{"formula": "the second transition state in the aqueous cleavage of the Y-O bond of Y(OH)2(H2O)-OSi(OH)3 (a cluster model of a silicate of Y) by F⁻", "case": "3 further explicit waters, etchant at 1 mol/L, a path on which the metal first binds the new group; at this point: Y-O breaks", "xc": "ωB97M-V/SMD//B3LYP-D4", "Y-O Wiberg bond order (bond to the leaving group)": 0.10, "intrinsic atomic orbital charge on the central Y [e]": 1.42, "intrinsic atomic orbital charge on the leaving O [e]": -1.05}
{"formula": "amorphous indium gallium zinc oxide with an atomic ratio of In:Ga:Zn = 1:2:1", "case": "Ga atom (bonded to 4 O; 3.33 Å from the defect) at an O vacancy holding one H (charge -1; as H on metal; the missing O was bonded to 1 In and 2 Zn; nearest metals Zn at 1.7 Å, Zn at 1.9 Å, In at 2.3 Å, Ga at 3.3 Å and Ga at 3.7 Å)", "xc": "HSE06 on r2SCAN geometries", "remark": "such values missed their lab check; a learned potential made the glass; metals trap two of the electrons, and in HSE06 such forms are almost never as stable as charge +1", "quadrupole coupling C_Q of ⁷¹Ga [MHz]": 17.2}
{"formula": "the gas-phase protolysis TaI5 + (CH3)2NNH2 → Ta(CH3N(CH3)NH)I4 + HI", "xc": "ωB97X-D3(BJ)", "Ta-I distance (reacting bond in the first reactant) [Å]": 2.61, "Ta-I Mayer bond order (reacting bond in the first reactant)": 1.26, "Hirshfeld charge on the Ta in the first reactant [e]": 0.34, "H-N distance (reacting bond in the second reactant) [Å]": 1.01, "H-N Mayer bond order (reacting bond in the second reactant)": 0.99}
{"formula": "amorphous indium gallium zinc oxide with an atomic ratio of In:Ga:Zn = 10:1:1", "case": "O atom (bonded to 3 In and 1 Zn at 1.89 to 2.37 Å), defect-free, quenched sample 7", "xc": "LAK on r2SCAN geometries", "remark": "such values missed their lab check; a learned potential made the glass", "quadrupole coupling C_Q of ¹⁷O [MHz]": 2.29}
{"formula": "aqueous [Nb(C6H4O2)(C6H5O2)(OH)2(H2O)]", "case": "distorted octahedral, singlet, ligand bound by 3 phenolic O, protonated at phenolic O; ligand, in any protonation state: catecholate", "xc": "B3LYP-D4/C-PCM with no outer waters", "highest harmonic wavenumber [cm-1]": 3805}
{"formula": "monoclinic Ga2O3", "case": "(Zn_{Ga}–F_{O}) defect complex, in its lowest form at each charge", "xc": "HSEsol", "remark": "not checked against measurements", "relaxation volume (charge +1, Fermi level at the valence band top) [Å³]": 4.6, "relaxation volume (charge +1, Fermi level at the conduction band bottom) [Å³]": 11.8}
{"formula": "bare m-HfO2(001) surface", "case": "ordered monolayer of the thiol C6HF5S (R-SH → RS* + H*, R = pentafluorophenyl, H* on a surface anion), 1.9 molecules per nm², 1 per cell", "xc": "optB88-vdW on rev-vdW-DF2 geometries", "remark": "this kind of calculation missed its lab check; such changes were mostly too negative; the surface may rebuild to a lower form; the reference surface relaxed to a lower form", "change in work function on coating (the step in the vacuum level, with no band bending) [eV]": 0.44}
{"formula": "Si", "case": "(C_{i}–Au_{Si}) defect complex, net spin 2 μB at charge +1 and 1 μB at charge 0", "xc": "r2SCAN", "remark": "the same atoms are lower as another defect; the spin is unsure; such values missed their lab check", "relaxation energy (charge +1, from the geometry of charge 0) [eV]": 0.07, "Huang Rhys factor (charge +1, from the geometry of charge 0)": 3.5, "effective phonon energy (charge +1, along the +1/0 configuration coordinate) [meV]": 20, "relaxation energy (charge 0, from the geometry of charge +1) [eV]": 0.08, "Huang Rhys factor (charge 0, from the geometry of charge +1)": 3.9, "effective phonon energy (charge 0, along the +1/0 configuration coordinate) [meV]": 20}
{"formula": "H-covered 4H-SiC(0001)", "case": "reaction SiH4(g) + H* → SiH3* + H2(g) (exchange with a surface group; the molecule's Si atom gives one of its own H atoms to the leaving group, and takes the surface's) at a surface Si atom, 0.98 nm² cell", "xc": "ωB97M-V//r2SCAN+rVV10 with a CCSD(T) cluster correction", "remark": "not checked against measurements", "activation barrier (from the adsorbed state) [eV]": 2.57, "transition-state energy (relative to the separated reactants) [eV]": 2.40, "overall barrier (largest rise from any state to a later one, desorption included) [eV]": 2.57}
{"formula": "cassiterite (SnO2)", "case": "N_{O}, net spin 2 μB at charge +1 and 1 μB at charge 0", "xc": "HISS", "remark": "one charge is never the lowest (negative U); this method missed its lab check", "transition level above valence band (+1/0) [eV]": 0.95, "transition level below conduction band (+1/0) [eV]": 3.10}
{"formula": "a Si vacancy near the interface of HfO2 on Si(001)", "case": "4.6 Å into the Si from interface 2, the lower (001) face of Si against HfO2, at a site bonded to 4 Si", "xc": "r2SCAN", "remark": "one site in one model; one charge is only metastable; a nearby site is lower; a lower state of another sort isn't counted; the defect moves or rebonds away from this site; not converged with the cell's size; the same calculation in HSE06 missed its lab check", "transition level above valence band of Si (-1/-2) [eV]": 0.77}
{"formula": "Pt(CO) adsorbed on Si-terminated PtSi(011) (axes b < a < c) precovered with 15.8 Si per nm²", "case": "1.58 nm² cell", "xc": "optB88-vdW//rev-vdW-DF2", "remark": "the same calculation in rev-vdW-DF2 missed its lab check on clean surfaces; the surface itself rearranges; the search may have missed a lower arrangement of the layer", "formation energy (against Pt(s), CH4(g), H2O(g) and H2(g)) [eV]": 0.20, "change in adsorption energy from the clean surface (positive if weaker) [eV]": -0.92}
{"formula": "N absorbed interstitially below the stepped Rh(211) surface", "case": "the most weakly bound atom of an adsorbed layer of 5.6 N atoms/nm² (4 per cell), with the others left on the surface, most stable site up to 2.15 Å deep", "xc": "rev-vdW-DF2", "vibrational frequency of N in the fixed host (lowest of three modes) [cm⁻¹]": 568, "vibrational frequency of N in the fixed host (middle of three modes) [cm⁻¹]": 615, "vibrational frequency of N in the fixed host (highest of three modes) [cm⁻¹]": 673}
{"formula": "AlN", "case": "(Zn_{Al}–Ge_{Al}) defect complex, charge +1, spin 1/2, about C1 symmetry, nucleus: Zn with 4 N at 1.95 to 2.22 Å, part of the defect, 2.22 Å from the atom with the most spin", "xc": "r2SCAN on HSE06 geometries", "remark": "the isotropic part lacks core polarization", "isotropic ⁶⁷Zn hyperfine coupling a [MHz]": -43.7, "axial ⁶⁷Zn hyperfine coupling b (A∥ = a + 2b) [MHz]": 8.89}
{"formula": "gaseous Co(acac)(C4H6)", "case": "name: (acetylacetonato)(butadiene)cobalt", "xc": "binary-encounter-Bethe (BEB) theory on G0W0 levels//ωB97X-D3(BJ)", "remark": "not checked against measurements; spin-contaminated", "peak total electron-impact ionization cross section [Å²]": 30.5, "electron energy at the peak of the ionization cross section [eV]": 82}
{"formula": "oxidation of the Si–Ge bond in SiGe (modeled by the cluster SiH(OH)2-GeH3) by H2O2 combined with HF in aqueous solution", "case": "3 further explicit waters, etchant at 1 mol/L, its parts already together, multistep oxidation", "xc": "PBE0-D3(BJ)/SMD//B3LYP-D4", "remark": "this method missed its lab check", "Gibbs energy of the reactant complex relative to the separated reactants (25 °C) [kJ/mol]": 6.3, "Gibbs energy of the first transition state relative to the separated reactants (Si-O forms and H transfer, 25 °C) [kJ/mol]": 60.6, "Gibbs energy of the first intermediate relative to the separated reactants (adduct, 25 °C) [kJ/mol]": 58.9, "Gibbs energy of the second transition state relative to the separated reactants (H transfer, 25 °C) [kJ/mol]": 63.3, "Gibbs energy of the second intermediate relative to the separated reactants (adduct, 25 °C) [kJ/mol]": 45.9, "Gibbs energy of the third transition state relative to the separated reactants (Ge-O forms, Si-Ge breaks, O-O breaks and H transfer, 25 °C) [kJ/mol]": 68.6}